[RPBE] indium segregated at the Cu(111)∥Ti(0001) coincidence interface, A = 0.66 nm² per solute, coincidence lattice of 4:3 surface meshes, azimuthal rotation 30°, Ti strained by -0.6% and -0.6% (remark: the same calculation in r2SCAN missed its lab check; an idealized interface, with no sites tried inside the Ti; the conductor would break within itself first): Rice-Wang change in cleavage work per impurity atom (negative when embrittling), impurity left on the Cu side of the cleaved interface = -0.88 eV
[r2SCAN with semicore states] a-Ga-Zn-O (cation ratio Ga:Zn = 2:1), Ga atom (bonded to 4 O at 1.83 to 1.90 Å) (the 2nd highest in coupling of 3 such), pristine structure from quench run 6 (remark: such values missed their lab check; a learned potential made the glass): ⁷¹Ga quadrupole coupling C_Q (eQV_zz/h) = 13.4 MHz
[rev-vdW-DF2] subsurface interstitial F under the Sc-terminated ScSi(010) surface, axes c < a < b, 1.7 F atoms/nm², most stable site up to 2.15 Å deep (remark: run without spin, though it may be magnetic; metastable, as a structure with a displaced host atom lies lower): maximum relaxation distance of any host atom = 0.49 Å, elastic energy of the host crystal = 1.28 eV
[GGA-PBEsol] Sb_4 cluster on α-Al2O3(0001) hydroxylated with 15.3 bridging OH per nm², lowest-energy isomer identified, without surface reaction (remark: the same calculation in r2SCAN+rVV10 missed its lab check; a cluster changed between flat and heaped in this method; the flat form isn't level): Eb = [n E_adatom/slab − E_cluster/slab − (n − 1) E_slab]/n = 2.10 eV, reaction energy for cluster(N) → cluster(N−1) + isolated adatom, all adsorbed = 3.32 eV, binding energy per atom relative to free atoms (positive = bound) = 2.69 eV, fragmentation energy into adsorbed clusters of 2 and 2 atoms = 2.94 eV
[r2SCAN molecular dynamics] hydroxylated monoclinic HfO2(-111), with 2.3 terminal OH, 2.3 bridging OH and 2.3 H2O per nm², recoil ejection of OH from the surface, one run with OH recoiling as a unit at an initial 8.088 eV along the outward normal, bound to the surface by 1 O–Hf bond, its O starting 0.56 Å below the uppermost atom, 1.31 nm² supercell at 0 K (remark: the fragment may still share charge with the slab where its flight was stopped): largest force drawing OH back toward the surface = 2.57 eV/Å, upward displacement of the OH at maximum restoring force = 0.62 Å, OH desorption angle, measured from the normal as it comes clear = 26 degrees, lateral KE of the ejected OH as it comes clear = 0.42 eV, rotational and vibrational kinetic energy of OH on leaving the surface = 0.05 eV, slab kinetic energy as OH clears the surface = 0.39 eV
[r²SCAN] Ta4N3 (#139), Mn atom occupying a N lattice site, defect rock-salt structure with ordered vacancies, lowest of the crystallographically distinct sites: Bader charge on Mn = -1.54 e, atomic magnetic moment of manganese = 0 Bohr magnetons, relaxation volume = 11.6 Å^3, minimum Mn-Ta distance = 2.25 Å
[rev-vdW-DF2] surface dissociation step CH3CCHC(CH3)O* + * → CH3C(O)CHCCH2* + H* on Al/Ru-terminated RuAl(110) (remark: this method missed its lab check): barrier height from the adsorbed reactant to the transition state = 0.28 eV
[ωB97M-V//r2SCAN+rVV10] glassy ZrF4, reaction Zr* + 4 F* + 4 Sn(acac)2(g) → Zr vacancy + Zr(acac)4(g) + 4 SnF(acac)(g) at a top Zr atom (originally bonded to 6 F), 1.39 nm² surface cell (remark: r2SCAN+rVV10 missed its lab check on which materials etch; one site of one small amorphous model): overall reaction energy per atom removed = 2.12 eV
[ωB97X-V] transition state of the gas-phase ligand exchange WOF4 + SiH3N(CH3)2 → WO(N(CH3)2)F3 + SiH3F, reaction path with spin multiplicity 1: forming Si–F bond length = 1.79 Å, MBO(Si···F) for the bond being formed = 0.64
[r²SCAN] RhSi (Pnma), interstitial Br, most stable site, Br takes a site of Si and pushes that atom out, Br next to 6 Rh and 4 Si, host Si displaced off the lattice sites, Br taken from HBr with release of H2 (remark: not checked against measurements; the lowest interstitial has a host atom off its site, which may take a high barrier to reach; the small cell strains the interstitial, raising its energy): E_sol (no ZPE) = 6.11 eV, heat of solution with zero-point correction = 6.11 eV
[r²SCAN] amorphous In-Ga oxide (In:Ga = 1:2), O atom (bonded to 1 In and 2 Ga; 3.49 Å from the defect) at interstitial H (charge -1; as H on metal; nearest metals In at 1.8 Å, In at 2.0 Å, Ga at 2.7 Å, Ga at 2.9 Å and Ga at 3.0 Å) (remark: not checked against measurements; a learned potential made the glass; usually not the lowest form at this charge; without the cell's charged background, about 0.2 eV higher per unit of positive charge; with the core hole its sign may differ): O 1s binding energy shift without final-state effects, relative to the O average in the defect-free film = -0.16 eV, initial-state O 1s core-level binding energy shift relative to the same atom in the defect-free structure = -0.55 eV
[RPBE] substitutional Ni on Si sites at the (114)[1-10] symmetric tilt grain boundary of C11b-WSi2, area per solute atom of 0.82 nm² (remark: not checked against measurements): energy of the solute at its most stable segregation site minus that on a substitutional site in bulk WSi2 = -1.67 eV
[r2SCAN+rVV10] a rearranged form of hydroxylated hexagonal La2O3(0001), with OH, after adsorbing 6.7 HF per nm², 1.20 nm² cell (remark: a rebuilt layer, which a real surface needn't reach): number of broken back bonds per cell = 13
[r2SCAN on HSE06 geometries] zincblende GaAs, vacancy–C defect pair (V_As–C_As), charge state +1, total spin 1/2, point group approx. Cs (remark: this charge is never the stable one): spin population summed over all As atoms = 0.24 electrons, spin population summed over all C atoms = 0.00 electrons, spin population summed over all Ga atoms = 0.76 electrons
[RPBE on r2SCAN geometries] MoP (#187), vacancy-assisted Re migration, at a Mo lattice site with a paired Mo vacancy, rich limits bounded by the pure elements or by spontaneously forming vacancies, no competing compounds included (remark: the same calculation in r2SCAN missed its lab check; diffusion in real samples may be far faster): activation energy of diffusion with equilibrium vacancies, Mo-rich = 5.78 eV, activation energy of diffusion with equilibrium vacancies, P-rich = 4.53 eV
[r2SCAN+rVV10] GeSe2 glass, reaction Se-Se + HBr → Se-Br + H-Se of one molecule with one Se-Se bond, at one 2.34 Å bond picked for a low transition state and for a low product, with the attacked Se bonded to 1 Se and 1 Ge, and the leaving Se to 1 Se and 1 Ge at an angle of 101° to the bond (remark: barely checked against measurements; a learned potential made the glass; other bonds change too; probably about 0.2 eV too low, to judge by coupled cluster on molecules; the highest of 2 saddles): barrier height from the molecule's lowest-energy configuration adjacent to the bond = 1.13 eV
[HSE] HfSiO4 (I41/amd), Ni on Hf's site, charge -2, spin 1, about C2v symmetry, nucleus: Ni with 6 O at 2.07 to 2.20 Å, part of the defect and with the most spin (remark: transition-metal guests' couplings missed their lab check; the orbital term is left out, and may be large): ⁶¹Ni anisotropic hyperfine coupling (A∥ − A_iso)/2 = 4.92 MHz
[LDA] cubic rocksalt (B1) AlN with beryllium and silicon substituting 16.7% and 16.7% of the cations, respectively, σ = 0, single SQS configuration, Al32Be8Si8N48 (remark: not checked against measurements): lattice parameter a = 3.951 Å
[r2SCAN+rVV10] α-cristobalite SiO2(101) with 2.4 OSiMe3 and 2.4 OH per nm², etch step (*O)Si(CH3)3 + HF(g) + HF(g) → (*O)SiF(CH3)2 + CH4(g) + HF(g) (HF replacing CH3, with a second HF as the proton's relay), 1.63 nm² cell: ΔZPE of activation from the adsorbed state = -0.02 eV, zero-point correction to the apparent activation barrier, measured from the separated reactants = 0.13 eV, ZPE correction to ΔE_coads of both molecules before reaction = 0.15 eV, reaction ZPE change, ΔZPE_rxn (separated products minus separated reactants) = 0.03 eV
[optB88-vdW//rev-vdW-DF2] OCFO on Ir(100) (remark: the same calculation in rev-vdW-DF2 missed its lab check): formation energy ΔEf with respect to gaseous H2O, CH4, HF and H2 = 1.37 eV
[HSEsol] cubic Y2O3 (#206), H–Ca defect pair (H_i–Ca_Y), most stable geometry for each charge state (remark: not checked against measurements): Ω_rel for q = +1 with EF at the valence-band maximum = 5.5 Å^3, V_rel (q = +1, EF = CBM) = 9.8 Å^3
[harmonic transition-state theory on RPBE//rev-vdW-DF2] reaction MoH2(Cp)* → MoH2* + (Cp)* on Si-terminated Mo5Si3(110) (remark: the saddle has no imaginary mode on a rigid slab; the barrier may be far too high, as the path may not begin at the reactant's lowest pose): log10 of the forward rate constant in s⁻¹ at 200 °C = -14.0, log10 of the forward rate constant in s⁻¹ at 300 °C = -9.3, log10 of the forward rate constant in s⁻¹ at 400 °C = -6.0, log₁₀(k_−1/s⁻¹), reverse step, per site with θ = 1 for each reacting adsorbate, T = 300 °C = 10.7
[RPBE] Sb adatom on bare TaC(100) (remark: not checked against measurements): adatom adsorption energy, E_ads = E(slab+atom) − E(slab) − E(atom) = -2.550 eV
[rev-vdW-DF2] AlH(CH3)2 on Al-terminated Al3Ti(110) with 3.6 preadsorbed N(CH3)2 per nm², surface cell area 1.4 nm² (remark: the layer rearranges into a higher form than its reference, and a lower one may exist; an adsorbed state may be short-lived; it may split as it lands): shortest bond between an Al atom of the adsorbate and an Al atom of the surface = 3.02 Å, shortest Al–Ti bond length between adsorbate and surface = 3.25 Å, shortest H–Ti bond length between adsorbate and surface = 1.86 Å, shortest H–Al bond length between adsorbate and surface = 2.02 Å, intramolecular Al–C bond length of the adsorbed species = 1.99 Å, intramolecular Al–H bond length of the adsorbed species = 1.79 Å
[optB88-vdW//rev-vdW-DF2] decomposition of surface-bound MoOF4 to surface-bound MoF4 and O on Mo(110) with 10.7 coadsorbed F atoms per nm², surface cell area 1.12 nm² (remark: the same calculation in rev-vdW-DF2 missed its lab check on clean surfaces' barriers; the layer has a lower arrangement that the search missed; the layer rearranges into a higher form than its reference, and a lower one may exist; the barrier may be far too high, as the top wasn't joined to the reactant; no saddle, as the path falls straight to the products): E_max of the proposed path vs. gas-phase reactant = -1.98 eV
[harmonic transition-state theory on rev-vdW-DF2] the reaction AlH2(EtCp)* → AlH(EtCp)* + H* on Al-terminated Ni2Al3(10-11) (remark: this method missed its lab check on barriers): log₁₀(k_−1/s⁻¹), reverse step, per site with θ = 1 for each reacting adsorbate, T = 300 °C = 10.1, reactive sticking coefficient at 300 °C (log10) = 0.0
[r2SCAN with semicore states] amorphous mixed oxide of indium, gallium and zinc in the atomic proportions 1:3:2, O atom (bonded to 1 In, 1 Ga and 2 Zn at 1.89 to 2.26 Å), pristine structure from quench run 8 (remark: such values missed their lab check; a learned potential made the glass): ¹⁷O QCC (C_Q) = 3.31 MHz
[HISS] InGaZnO4 (P2/m), Sn on Ga's site next to Zn on Ga's site, with its cations ordered, net spin 1 μB at charge +1 and 0 μB at charge 0 (remark: such values missed their lab check): effective phonon energy ħΩ in charge state +1, along the +1/0 configuration coordinate = 27 meV, relaxation energy in charge state 0, from the equilibrium geometry of charge state +1 = 1.39 eV, S (q = 0, from the q = +1 geometry) = 41, effective phonon energy ħΩ in charge state 0, along the +1/0 configuration coordinate = 30 meV, emission linewidth at 0 K for electron capture by the +1 charge state = 0.53 eV
[r²SCAN] 4H-SiC, C–Al defect pair (C_Si–Al_Si), 4H phase, q = -1, Si lattice site with 4 Si–C distances of 1.88–1.89 Å (remark: such values missed their lab check): C 1s EB(defective) − EB(pristine) in the initial-state picture for an atom 1.0 Å from the defect centre = -0.33 eV, C 1s EB(defective) − EB(pristine) in the initial-state picture for an atom 1.5 Å from the defect centre = 3.12 eV, mean initial-state C 1s binding energy shift of 2 atoms at 2.3 Å from the defect centre, relative to the pristine crystal = 0.41 eV, mean initial-state C 1s binding energy shift of 2 atoms at 2.5 Å from the defect centre, relative to the pristine crystal = -1.11 eV, mean initial-state Si 2p binding energy shift of 4 atoms at 2.6 Å from the defect centre, relative to the pristine crystal = -0.46 eV, C 1s EB(defective) − EB(pristine) in the initial-state picture for an atom 3.1 Å from the defect centre = 0.40 eV
[rev-vdW-DF2] reaction Cu(P(CH3)3)(Cp)* → Cu(P(CH3)3)* + (Cp)* on Al-terminated θ-CuAl2(001) precovered with 16.4 H per nm², surface cell area 1.83 nm² (remark: this method missed its lab check on clean surfaces' barriers; the saddle has no imaginary mode on a rigid slab; the surface itself rearranges; may include a further rebuilding of the surface): change in transition-state energy from the clean surface, with both energies relative to the gas = 1.12 eV
[HISS] an In dangling bond (backed by two As and two O) with Si in place of the In near the interface of Al2O3 on In-terminated InAs(001), 1.0 Å into the InAs from interface 1, the upper cation-terminated (001) face of InAs against Al2O3 (remark: one site in one model; shallow levels aren't counted): q (E_VBM ≤ EF ≤ E_CBM, InAs) = 2 e
[r2SCAN+rVV10] bare Ru(0001), band of the antisymmetric W-F stretch of F bonded to Ru and W (one mode per cell) at the reacting site before the step WF4* → WF3* + F* (earlier: WF6 dissociates at its bond to F, then the fragment gives F to the face), 1.0 nm² cell (remark: such values missed their lab check in r2SCAN+rVV10): ν̃_harm = 512 1/cm